{"formula": "As₂Cu₁₁O₁₆", "sg": "P1̄", "xc": "r²SCAN", "magnetization M [Bohr magnetons per atom]": 0.03}
{"formula": "Mo2CoNiPt3", "sg": "Cm", "xc": "r²SCAN", "ΔHf [eV per atom]": -0.26}
{"formula": "Co₈In₅Rh₂Ti₅", "sg": "I4/m", "xc": "r²SCAN", "cell volume per atom [Å³ per atom]": 14.4}
{"formula": "InO₃Sb", "sg": "Pnma", "xc": "r2SCAN+rVV10", "volumetric mass density [g/cc]": 7.10, "energy above the convex hull of competing phases [meV per atom]": 107, "cohesive energy (E_coh) [eV per atom]": 4.37}